one Hf atom on substrate-free graphene with a V_6 hole (one C6 ring removed) and one F attached to each of its 6 rim atoms, where it lands / r2SCAN+rVV10 (remark: this method missed its lab check) / d_⊥ from the sheet mid-plane: 2.01 Å
a bilayer of BiTeCl (Te-Bi-Cl from the bottom) on BiTeCl (Cl-Bi-Te from the bottom) midway between AcB CaB and AcB AbC stacking, sites lettered from the bottom, anions in capitals / rev-vdW-DF2 (remark: not checked against measurements; sensitive to the choice of valence shells) / energy relative to AcB CaB stacking: 24.85 meV per unit cell / interlayer separation measured between the facing planes of atoms: 3.327 Å
4H-SiC (P63mc), Be on Si's site next to F on C's site, 4H polytype, charge 0, spin 1/2, on the hexagonal site of Si and the quasi-cubic site of C, about C1 symmetry, nucleus: F with 2 Si at 1.85 Å, part of the defect, 2.58 Å from the atom with the most spin / PBEsol on HSE06 geometries (remark: this charge is never the stable one; in a test radical the isotropic part was over 25% off the all-electron value) / isotropic ¹⁹F hyperfine coupling constant: 1504 MHz / anisotropic hf coupling A_aniso of ¹⁹F (A∥ = A_iso + 2A_aniso): 49.9 MHz
O3/β-Si3N4(0001) with 6.0 Cl nm⁻² and 6.0 NH nm⁻², coverage 0.67 per nm², reacted: O3Cl (with Cl from the surface, on Si) / ωB97M-V//r2SCAN+rVV10 (remark: not checked against measurements; other products may be lower) / reactive adsorption energy relative to the gas-phase molecule (negative = exothermic): -0.61 eV
monoanion [Co(NO3)3(H2O)3]⁻ in water solution, octahedral, quartet, ligand bound by 3 O; ligand, in any protonation state: nitrate / B3LYP-D4/C-PCM with no outer waters / minimum Co–O_ligand bond length: 2.123 Å / longest Co–O_L bond length: 2.143 Å / shortest Co–OH2 bond length: 2.107 Å / maximum Co–O(water) bond length: 2.121 Å
gaseous SnClI / ωB97X-D3(BJ) / dipole moment μ: 2.89 D
Ge(100)-(2×1), with one Br on each dimer atom, etch step (*Ge)2(*GeBr)GeBr + H2O(g) + H2O(g) → (*Ge)2(*GeBr)Ge(OH) + HBr(g) + H2O(g) (H2O replacing Br, with a second H2O as the proton's relay), 1.28 nm² cell / RPBE//r2SCAN+rVV10 (remark: r2SCAN+rVV10 missed its lab check on barriers; the saddle may be that of another motion) / E_a (from the adsorbed state): 0.85 eV / transition-state energy relative to the separated reactants: 1.22 eV / ΔE‡_rev (adsorbed products → TS): 0.73 eV / overall barrier height (greatest energy of any state above any preceding one, desorption steps included): 1.22 eV
oxygen vacancy (V_O) close to the interface of SnO(001) with amorphous Al2O3, 2.7 Å into the SnO from interface 1 / HISS (remark: one site in one model; one charge is only metastable; includes a wider rearrangement of the stack; the same calculation in HSE06 missed its lab check) / (+1/0) charge transition level above the VBM of SnO: 1.30 eV
P-4m2 InAlP2 doped with 1.4×10²¹ cm⁻³ Be (12.5% of the Al sites), ordered alloy, periodic array of neutral dopants, at the undoped r2SCAN lattice, no spin-orbit coupling / HSE06 on r2SCAN geometries (remark: this method missed its lab check) / optical (conductivity) effective mass of holes in the c direction (undoped host, RBA, same carrier density): 0.690 m0 / rigid-band in-plane (⊥ c) optical effective mass of the undoped host at the same hole density: 0.656 m0
Si(100)-2×1 saturated with one OH and one H per dimer (OH groups aligned on one side of the row), band of the bend of OH bonded to Si (mixed with the Si-O stretch of OH bonded to Si; 3 modes per cell) at the reacting site before the step O-H* + HfCl4 → O-HfCl3* + HCl, 1.2 nm² cell / r2SCAN+rVV10 / min. harmonic freq. in the band: 892 1/cm / upper end of the band's harmonic frequency range: 911 1/cm
gallium vacancy near the interface of Al2O3 with the As-terminated (001) surface of In0.5Ga0.5As, 5.4 Å into the In0.5Ga0.5As from interface 2, the lower As-terminated (001) face of In0.5Ga0.5As against Al2O3, at a site bonded to 4 As / HISS (remark: one site in one model; the defect moves or rebonds away from this site; includes a wider rearrangement of the stack; the same calculation in HSE06 missed its lab check) / effective Hubbard correlation energy U of the defect at charge -1: 0.72 eV / effective Hubbard correlation energy U of the defect at charge -2: -0.23 eV
ZrHfO4 (Pc), Co_Hf center, polar orthorhombic phase, Hf and Zr in alternate (001) planes, charge +1, spin 1, about C1 symmetry, nucleus: Hf with 7 O at 2.01 to 2.55 Å, 4.09 Å from the atom with the most spin / DD-PBE0 on HSE06 geometries (remark: hardly checked against measurements for such a metal; a lower, rearranged state exists; the ground state is unsure; the isotropic part lacks core polarization) / isotropic hyperfine coupling constant of ¹⁷⁷Hf: -3.27 MHz / axial part (A∥ − A_iso)/2 of the ¹⁷⁷Hf hyperfine tensor: -0.14 MHz
amorphous In-Ga oxide (In:Ga = 1:5), 10 non-hydroxyl O atoms (those within 4 Å of the defect) at interstitial H (charge -1; as a hydroxyl; nearest metals Ga at 2.4 Å, In at 2.6 Å, Ga at 2.6 Å, Ga at 2.9 Å and In at 3.2 Å) / r²SCAN (remark: not checked against measurements; a learned potential made the glass; metals trap two of the electrons, and in HSE06 such forms are almost never as stable as charge +1; includes a lasting rearrangement of the glass; without the cell's charged background, about 0.2 eV higher per unit of positive charge) / mean initial-state ΔE_B(O 1s) relative to the same atoms with no defect: 0.09 eV
monoclinic HfO2, Sc_Hf–F_O, charge -1, spin 1/2, on the O site with 3 Hf at a mean 2.08 Å, about C1 symmetry, nucleus: F with 1 Sc at 2.19 Å and 2 Hf at 2.19 to 2.23 Å, part of the defect, 2.19 Å from the atom with the most spin / HSE (remark: in a test radical the isotropic part was over 25% off the all-electron value) / isotropic ¹⁹F hyperfine coupling constant: 12.0 MHz / anisotropic hf coupling A_aniso of ¹⁹F (A∥ = A_iso + 2A_aniso): 6.14 MHz
zircon (ZrSiO4), H_i–La_Zr, charge -1, spin 1/2, about C1 symmetry, nucleus: Si with 4 O at 1.59 to 1.68 Å, 3.94 Å from the atom with the most spin / PBEsol on HSE06 geometries (remark: this charge is never the stable one) / spin-up minus spin-down electron count in the atom's Voronoi cell: 0.001 electrons
aqueous half-reaction [TiF2(OH)3(H2O)]⁻ + H⁺ + e⁻ → [TiF2(OH)2(H2O)2]⁻ / ωB97M-V/SMD//B3LYP-D4 with no outer waters (remark: this method missed its lab check; the method's mean absolute error on like measurements is 0.49 V) / standard electrode potential vs SHE: -0.37 V
am-InGaZnO4, O atom (bonded to 1 Ga and 3 Zn; 3.20 Å from the defect) at an O vacancy with one H 3.5 Å away (charge -1; as H on metal; the missing O was bonded to 3 In and 1 Zn; the metals nearest to the vacant site are Zn at 1.5 Å, Zn at 1.7 Å, Zn at 1.8 Å, Zn at 2.4 Å and Zn at 3.2 Å) / LAK on r2SCAN geometries (remark: such values missed their lab check; a learned potential made the glass; metals trap two of the electrons, and in HSE06 such forms are almost never as stable as charge +1; includes a lasting rearrangement of the glass) / ¹⁷O quadrupolar coupling constant C_Q: 1.51 MHz
adsorbate-free W(100), one impact of a neutral 25 eV He atom, incident along the normal, on a line that passes 0.90 Å from W at the top and 1.31 Å from W 1.5 Å below the top, slab at 0 K, depths below the host's highest atom, negative above it / r2SCAN molecular dynamics (remark: one trajectory, not a mean) / depth of the impinging particle after 12.7 fs of simulation time: 0.01 Å / depth of the impinging particle after 15.1 fs of simulation time: 0.29 Å / depth of the impinging particle after 40.7 fs of simulation time: 1.00 Å / depth of the impinging particle after 47.9 fs of simulation time: 2.34 Å / depth of the impinging particle after 96.4 fs of simulation time: 5.27 Å / depth of the impinging particle after 191.6 fs of simulation time: 5.30 Å
Mn substituting for Al at the Σ5 (310)[001] symmetric tilt grain boundary in θ-CuAl2, 1.1 solute atoms per nm² / LDA + Landauer transport (remark: the same calculation in r2SCAN missed its lab check on pure metals' clean boundaries; may include another fault beside the boundary; what a magnetic solute adds depends strongly on the functional; may not be converged) / additional specific resistance due to the solute: 0.12 fΩ m² / area-specific resistance: 0.552 fΩ m² / R̄: 34.8 % / specific Landauer conductance (per unit area): 0.6309 ×10¹⁵ S/m²
a-In–Ga–Zn–O with cation ratio In:Ga:Zn = 1:3:6, Zn atom (bonded to 4 O; 3.77 Å from the defect) at an O vacancy holding one H (charge +1; as H on metal; the missing O was bonded to 1 Ga and 2 Zn; nearest metals Zn at 1.8 Å, Ga at 1.8 Å, Ga at 2.8 Å, Zn at 2.9 Å and Zn at 3.4 Å) / LAK on r2SCAN geometries (remark: such values missed their lab check; a learned potential made the glass) / ⁶⁷Zn C_Q: -18.9 MHz
CdMg3Te4 (P-43m), Cu_Mg center, an ordered alloy, in the growth that favours it most, with chemical potentials relative to the elements of -0.07 eV for Cu and -1.96 eV for Mg / r2SCAN+rVV10 with HSE06 band edges (remark: the defect may not keep this charge in a larger cell; not checked against measurements) / formation energy at the VBM for charge state +2: 1.22 eV
the reaction HfCp2(NH)Cl* → HfCp2(NH)* + Cl* on Hf/N-terminated HfN(100) / harmonic transition-state theory on r2SCAN+rVV10//rev-vdW-DF2 (remark: the same calculation in rev-vdW-DF2 missed its lab check on barriers) / log10 k_fwd (s⁻¹) at 200 °C: 11.0 / log10 k_fwd (s⁻¹) at 300 °C: 11.3 / log10 k_fwd (s⁻¹) at 400 °C: 11.4
Al3Zr (I4/mmm), D023 structure, in shear on (010) along [100], other stresses relaxed / RPBE (remark: the same calculation in r2SCAN missed its lab check) / ideal shear strength (first maximum of the true stress): 15.4 GPa
In2 cluster on Ag(111), lowest form found, unreacted with the surface / RPBE (remark: the same calculation in r2SCAN+rVV10 missed its lab check) / cluster binding energy per atom vs. separated adatoms on the surface (positive = bound): 0.06 eV / energy cost of splitting off one atom as an isolated adatom: 0.13 eV / E_bind per atom, free-atom reference (positive = stable): 1.77 eV